Calculated properties

r2SCAN+U+rVV10 predicts that orthorhombic FeLaO3 [Pnma, No. 62] has a net spin moment of 0.0 Bohr magnetons per atom. When it is measured, the saturation moment per atom is 0.0088 μB (orthorhombic perovskite, single crystal, in a saturating field, weak ferromagnetic moment of canted antiferromagnet).
r2SCAN+rVV10 predicts that Sn2In3Cu3Pt2Hf5 [R3m, No. 160] has a net spin moment of 0.0 Bohr magnetons per atom.
DFT (r2SCAN) gives Ga4Zr7C5 [P-3m1, No. 164] a net spin moment of 0.0 Bohr magnetons per atom.
DFT (r2SCAN) gives GaLiNaCsAs2 [Pbcm, No. 57] a net spin moment of 0.0 Bohr magnetons per atom.
DFT (r2SCAN) gives Zr16Y5N24 [P-3m1, No. 164] a net spin moment of 0.0 Bohr magnetons per atom.
DFT (r2SCAN) predicts that MoTi5Sb3 [P63/mcm, No. 193] (remark: the magnetic order is undecided) has a net spin moment of 0.0 Bohr magnetons per atom.
DFT (r2SCAN) predicts that Fe5Ge2B [I4/mcm, No. 140] (remark: the magnetic order is undecided) has a net spin moment of 1.4 Bohr magnetons per atom.
r2SCAN+rVV10 predicts that ScBa2GeO3 [P4/nmm, No. 129] has a net spin moment of 0.0 Bohr magnetons per atom.